Simulation summary

Sc5Rh4Pd in P4/mmm; MACE-MPA-0 (machine-learned potential); bulk elastic modulus: 127 GPa